Computed values

sigma-5 (310)[001] symmetric tilt grain boundary in fcc Rh with Ta impurity, one segregated atom for every 0.91 nm² of boundary by r²SCAN (remark: not checked against measurements) => ΔE_seg,FS from substitutional bulk Rh, minimum-energy site on either fracture surface, negative if bound -0.38 eV
Si at the coincidence interface of Rh(111) with Al-terminated α-Al2O3(0001), one solute atom per 0.75 nm², matched at 3:1 surface cells, rotated by 30°, Al2O3 strained by -2.2% and -2.2% by r²SCAN (remark: not checked against measurements; an idealized interface, with no sites tried inside the Al2O3; the cell's two interfaces act on each other across the thin layer; the host has moments that may be an artifact) => solute segregation energy to the free Rh fracture surface relative to a substitutional site in bulk Rh (negative if bound) -0.57 eV
Mo at the Rh(111)/TiN(111) coincidence interface with Ti-terminated TiN, 1 solute per 1.00 nm², 16:13 surface unit cell match, twist angle 13.9°, TiN strain -0.4% and -0.4% by r²SCAN (remark: not checked against measurements; an idealized interface, with no sites tried inside the TiN; the conductor would break within itself first) => ΔE_seg (free surface) for a solute moving from a bulk Rh substitutional site onto the TiN fracture surface, negative if bound 2.98 eV
Si dopant at the coincident-lattice interphase boundary between Rh(111) and body-centred cubic Ta(110), 0.75 nm² of interface per solute atom, supercell with 6:5 surface cells, rotation angle 19.5°, in-plane strains in Ta of -0.4% and -2.4% by r²SCAN (remark: not checked against measurements; an idealized interface, with no sites tried inside the Ta; the host has moments that may be an artifact; the conductor would break within itself first) => solute segregation energy from a bulk Rh substitutional site to the Ta fracture surface (negative = favourable) 0.75 eV
Al at the coincidence interface of Rh(111) with Si-terminated 3C-SiC(111), one solute atom per 0.75 nm², matched at 4:3 surface cells, rotated by 30°, SiC strained by 0.7% and 0.7% by r²SCAN (remark: not checked against measurements; an idealized interface, with no sites tried inside the SiC; the conductor would break within itself first) => solute segregation energy to the free Rh fracture surface relative to a substitutional site in bulk Rh (negative if bound) -0.29 eV